Calculated properties

1. non-crystalline In–Ga–Zn oxide with [In]:[Ga]:[Zn] = 5:1:6, Zn atom (bonded to 4 O; 3.57 Å from the defect) at an O vacancy holding one H (charge -1; as H on metal; the missing O was bonded to 1 In, 1 Ga and 2 Zn; nearest metals Zn at 1.9 Å, Ga at 1.9 Å, In at 2.2 Å, Zn at 2.3 Å and Zn at 3.4 Å): LAK on r2SCAN geometries (remark: such values missed their lab check; a learned potential made the glass; it may ionize in a larger cell; metals trap two of the electrons, and in HSE06 such forms are almost never as stable as charge +1) ⁶⁷Zn NMR quadrupolar coupling parameter C_Q 21.0 MHz
2. reaction CH3NH* → CH3N* + H* on ε-TaN(10-11): non-spin-polarized r2SCAN+rVV10//rev-vdW-DF2 in VASP (remark: the same calculation in rev-vdW-DF2 missed its lab check; these minima needn't be the lowest) ΔE‡_fwd relative to the local minimum adjoining the TS on the reactant side 0.720 eV, reverse activation energy relative to the adjacent product-side local minimum 0.767 eV
3. H₂O₂ adsorbed on silicon (100)-(2×1) with one OH and one H on every dimer, the OH groups lined up on the same side of the row, adsorbed as the whole molecule, 0.85 per square nanometre: HSE06-D3//r2SCAN+rVV10 (remark: not checked against measurements; at best metastable, as a reacted form is lower in r2SCAN+rVV10) adsorption energy, defined as E(adsorbate/surface) − E(surface) − E(free adsorbate) -0.69 eV
4. NH₂/NH₃-terminated AlN(0001), with NH₂ on 3/4 and NH₃ on 1/4 of the topmost Al atoms, 1.00 nm² periodic slab model: HSE06-D3(BJ)//r2SCAN+rVV10 (remark: one edge is a state of the slab's back; the polar slab has an unscreened field) top of the occupied states of the slab on the absolute (vacuum) energy scale -5.87 eV, LUMO energy of the slab relative to the vacuum level -2.40 eV
5. Sr₃In₁₁ (Immm), r²SCAN geometry, a < b < c setting: PBEsol + Boltzmann transport with a constant mean free path (remark: not checked against measurements) transverse orbital magnetoresistance Δρ/ρ at Bλ = 100 T nm (averaged over three axes) 6.6 %, transverse orbital magnetoresistance Δρ/ρ at Bλ = 1000 T nm (averaged over three axes) 120 %, longitudinal orbital MR (three-axis average, field × mean free path = 100 T nm) 3.5 %, longitudinal orbital MR (three-axis average, field × mean free path = 1000 T nm) 45 %
6. H₂S on the 2×1 reconstructed Ge(100) surface terminated by one H per dimer atom, adsorbed as the whole molecule, 0.78 per square nanometre: r2SCAN+rVV10 min. nonbonded d(S···H), S in adsorbate, H in surface 2.84 Å, largest change in S-H bond length on adsorption 0.003 Å
7. adsorbed PF₃ on Al/Ni-terminated NiAl(110): optB88-vdW//rev-vdW-DF2 (remark: the same calculation in rev-vdW-DF2 missed its lab check) energy of adsorption (negative = exothermic) -1.01 eV, formation energy taking HF(g), PH₃(g) and H₂(g) as reference states -2.55 eV
8. reduced-density amorphous InGaZnO₄ (ρ = 5.53 g cm⁻³), O atom (bonded to 1 Ga and 3 Zn; 3.94 Å from the defect) at an O vacancy holding one H (charge +1; as H on metal; the missing O was bonded to 1 In, 1 Ga and 1 Zn; nearest metals Ga at 1.7 Å, Zn at 2.0 Å, In at 2.3 Å, Ga at 2.8 Å and Ga at 3.3 Å): r2SCAN meta-GGA (remark: not checked against measurements; a learned potential made the glass; includes a lasting rearrangement of the glass; without the cell's charged background, about 0.2 eV higher per unit of positive charge; with the core hole its sign may differ) ΔE_B(O 1s, initial state) with respect to the pristine-film O average 0.16 eV, initial-state O 1s core-level shift (CLS) from the same atom's binding energy in the pristine structure 0.08 eV